[HSE06] Ti₂ZnN (No. 194), bismuth substituting for titanium, 6.25% Bi doping: near-Fermi-level density of states (DOS, window half-width ≈ 0.4 eV) = 0.315 states/eV per atom
[HSE06] Zr₅Ge₃ (No. 69), antimony substituting for germanium (9-fold site), site fraction 1/12: near-Fermi-level density of states (DOS, window half-width ≈ 0.4 eV) = 0.670 states/eV per atom
[LDA] V3Al (Pm-3n), Mo substituting for Al, 12.5% Mo: near-Fermi-level density of states (DOS, window half-width ≈ 0.4 eV) = 1.353 states/eV per atom, M_tot per cell = 0.000 μB, max. atomic spin moment ms = 0.000 μB
[PBEsol] IrCuAl2 (Cmme), Ga substituting for Al (14-fold site), 1 in 24: near-Fermi-level density of states (DOS, window half-width ≈ 0.4 eV) = 0.097 states/eV per atom
[HSE06] InBP₂ (No. 160): near-Fermi-level density of states (DOS, window half-width ≈ 0.4 eV) = 0.023 states/eV per atom
[WC] ScTaCr₄ (No. 216), molybdenum substituting for tantalum, 25% Mo doping: near-Fermi-level density of states (DOS, window half-width ≈ 0.4 eV) = 0.648 states/eV per atom
[r²SCAN+SOC] NaZr₂AsTe₂ (No. 166): near-Fermi-level density of states (DOS, window half-width ≈ 0.4 eV) = 0.297 states/eV per atom
[TM] Ag₂Te₂O₇ (No. 74), vanadium substituting for tellurium (site 2 of 2), site fraction 1/8: near-Fermi-level density of states (DOS, window half-width ≈ 0.4 eV) = 0.345 states/eV per atom
[AM05] Sc₈P₃S₄O (No. 166): near-Fermi-level density of states (DOS, window half-width ≈ 0.4 eV) = 0.401 states/eV per atom
[PBEsol] Fe₅Ga₂Al (No. 139), tin substituting for gallium, 12.5% Sn doping (remark: doubtful: the cells may be in different spin or electronic states, so their differences needn't come from the stated change): near-Fermi-level density of states (DOS, window half-width ≈ 0.4 eV) = 0.993 states/eV per atom, spin polarisation near the Fermi level = 12.82 %, M_tot per cell = 9.736 μB, max. atomic spin moment ms = 2.121 μB
[r²SCAN+rVV10] 1T-PtSe₂ (No. 164), gallium substituting for platinum, site fraction 1/9: near-Fermi-level density of states (DOS, window half-width ≈ 0.4 eV) = 0.201 states/eV per atom
[PBEsol] Pt9InSn2 (P4/mmm), Al substituting for Pt (site 3 of 4), 1 in 36: near-Fermi-level density of states (DOS, window half-width ≈ 0.4 eV) = 0.348 states/eV per atom
[AM05] Ba₃Sr₃AgZn₂ (No. 157), mercury substituting for zinc, site fraction 1/6: near-Fermi-level density of states (DOS, window half-width ≈ 0.4 eV) = 1.083 states/eV per atom
[HSE06] Zr3Hf2TiPd6 (Cmmm): near-Fermi-level density of states (DOS, window half-width ≈ 0.4 eV) = 0.681 states/eV per atom, mixing energy relative to ZrTiPd₂ and ZrHfPd₂ in the P4/mmm structure = -0.198 meV/atom
[HSE06] Y₃IrRhPtZn₃ (No. 143), silver substituting for rhodium, site fraction 1/6: near-Fermi-level density of states (DOS, window half-width ≈ 0.4 eV) = 0.452 states/eV per atom
[r²SCAN+rVV10] TaPd₂ (No. 71), chromium substituting for palladium, site fraction 1/18: near-Fermi-level density of states (DOS, window half-width ≈ 0.4 eV) = 0.579 states/eV per atom, spin polarisation near the Fermi level = -1.02 %, M_tot per cell = 4.101 μB, max. atomic spin moment ms = 3.532 μB
[r²SCAN+rVV10] Co4SnSb12 (Im-3), neutral Sb vacancy, 34-atom cell: near-Fermi-level density of states (DOS, window half-width ≈ 0.4 eV) = 0.226 states/eV per atom
[PBEsol] Sc2Ru3Co (R-3m), neutral Sc-on-Ru antisite, 24-atom cell: near-Fermi-level density of states (DOS, window half-width ≈ 0.4 eV) = 0.987 states/eV per atom, spin polarisation near the Fermi level = -11.93 %, M_tot per cell = 1.899 μB, max. atomic spin moment ms = 0.613 μB
[HSE06] Y₂Ni₃TiGe₄ (No. 21): near-Fermi-level density of states (DOS, window half-width ≈ 0.4 eV) = 0.314 states/eV per atom
[r²SCAN] Co6NiSi7 (C2/m), neutral Co vacancy (site 1 of 3), 28-atom cell: near-Fermi-level density of states (DOS, window half-width ≈ 0.4 eV) = 0.396 states/eV per atom, spin polarisation near the Fermi level = -36.35 %, M_tot per cell = 7.296 μB, max. atomic spin moment ms = 0.959 μB
[optB88-vdW] Nb₄InGaB₂ (No. 187), cadmium substituting for indium, site fraction 1/4: near-Fermi-level density of states (DOS, window half-width ≈ 0.4 eV) = 0.383 states/eV per atom
[HSE06] Cu3AsS4 (I-42m), Sn substituting for Cu (site 1 of 2), 1 in 12: near-Fermi-level density of states (DOS, window half-width ≈ 0.4 eV) = 0.272 states/eV per atom
[r²SCAN+rVV10] La₃CSb (No. 194), bismuth substituting for antimony, site fraction 1/6: near-Fermi-level density of states (DOS, window half-width ≈ 0.4 eV) = 0.784 states/eV per atom
[LDA] Na₂Li₂PtO₄ (No. 8) (remark: doubtful: a missing or small moment may come from starting with too little spin, or none): near-Fermi-level density of states (DOS, window half-width ≈ 0.4 eV) = 0.735 states/eV per atom